## TaV2CN2 [Cm]
DFT-PBEsol results
aggregate compressional wave velocity VP: 8.013 km/s
polycrystalline shear wave velocity: 4.688 km/s
elastic-constant Debye temperature TD: 733.3 K

## Ba3GeO5 [P-43m]
DFT-HSE06 results
calculated VBM–CBM gap: 3.9 eV

## barium iron tantalate [Fm-3m]
HSE06+BSE results
remark: not the ground state
binding energy of the lowest zero-momentum exciton: 0.505 eV
real part of the complex refractive index at 589 nm with excitonic effects: 2.361

## CdI6InTl [P312]
DFT-HSE06 results
density: 5.040 g/cm^3
average nearest-neighbor distance ⟨dNN⟩: 3.009 Å
lattice constant a: 7.638 Å
c lattice constant: 7.781 Å
mean interatomic distance between iodine and its 2 nearest neighbouring atoms: 2.967 Å

## Sr3InO [Pm-3m]
DFT-HSE06 results
lowest zone-center optical phonon frequency (negative if imaginary): 82.00 cm⁻¹

## P2SeTeTi2 [Imm2], on the lattice of Zr2P2TeSe
DFT-r2SCAN results
lowest zone-center optical phonon frequency (negative if imaginary): 105.2 cm⁻¹

## NiRu2W [I4/mmm]
DFT-HSE06 results
formation energy from the elements: 0.1 eV per atom

## Sn4GeSe6 [C2/m]
MACE-MPA-0 (machine-learned potential) results
mean atomic volume: 27 Å³ per atom

## Hf2S6Si [P-31m]
DFT (LDA) results
remark: doubtful: it includes the strain energy of another functional's geometry
SiS2–HfS2 mixing energy (P-3m1 endmembers as reference): 94.83 meV/atom

## Ca3F3N [P2_1/m]
BLYP results
calculated direct band gap: 2.315 eV

## H6NaOsSc [F-43m]
DFT-HSE06 results
remark: without LO-TO splitting
ω_max(Γ): 2054 cm⁻¹

## AsTeY [P4/nmm]
DFT-r2SCAN results
formation energy from the elements: -1.3 eV per atom

## AlBP2 [P-4m2], -1% biaxial strain in the (001) plane
DFT-r2SCAN results
lowest zone-center optical phonon frequency (negative if imaginary): 201.8 cm⁻¹
direction-averaged lattice contribution to the thermal conductivity at 300 K: 101.6 W m⁻¹ K⁻¹
phonon thermal conductivity perpendicular to the c-axis at 300 K: 107.6 W m⁻¹ K⁻¹
lattice thermal conductivity κL along c at 300 K: 89.54 W m⁻¹ K⁻¹
κl,avg (300 K, no isotope scattering): 103.1 W m⁻¹ K⁻¹

## WMo2 [P-1], +3% biaxial strain in the (010) plane
PET-MAD-S 1.6 (machine-learned potential) results
strain energy Es: 31.07 meV/atom
average in-plane stress (tensile positive): 10.22 GPa

## Al4As4CdS [R3m], +1.5% biaxial strain in the (0001) plane, other dimensions held
r²SCAN0 results
calculated direct band gap: 3.223 eV

## CaFePtSi2 [I-4m2]
DFT-HSE06 results
second-order elastic constant C33: 217.3 GPa
second-order elastic constant C44: 85.68 GPa
Voigt-Reuss-Hill Poisson ratio ν_VRH: 0.214
aggregate compressional wave velocity VP: 5.928 km/s
polycrystalline shear wave velocity: 3.576 km/s
elastic-constant Debye temperature TD: 467.2 K

## Ba2C4CaO12Sr [Pm]
DFT-HSE06 results
calculated VBM–CBM gap: 6.6 eV

## Al6AsP5 [P-4m2], -1.6% uniaxial strain along [001]
DFT-r2SCAN results
lattice constant a: 3.916 Å
c lattice constant: 16.24 Å
density: 2.612 g/cm^3
average nearest-neighbor distance ⟨dNN⟩: 2.375 Å
shortest As–neighbor distance in the first coordination shell: 2.426 Å
largest As–ligand distance in the first coordination shell: 2.426 Å

## Au2Cu [C2/m]
DFT-HSE06 results
calculated VBM–CBM gap: 0.0 eV

## rock-salt InSe [Fm-3m], +2.25% biaxial strain in the (001) plane, other dimensions held
vdW-DF3-opt2 results
D(E) averaged from about 0.2 eV below to about 0.2 eV above EF: 0.520 states/eV per atom
average electron speed at the Fermi level: 7.919 10⁵ m/s
strain energy Es: 9.173 meV/atom
average in-plane stress (tensile positive): 2.270 GPa

## Al2GaZn2 [P-3m1]
SevenNet-l3i5 (machine-learned potential) results
mean atomic volume: 18 Å³ per atom

## HgTl2PbCl4 [C2/m]
DFT-r2SCAN results
mean atomic volume: 31 Å³ per atom

## B2InLuO6 [R-3]
DFT-r2SCAN results
formation energy from the elements: -2.8 eV per atom

## AgAuInNi [I-4m2]
DFT-PBEsol results
incompressibility: 142 GPa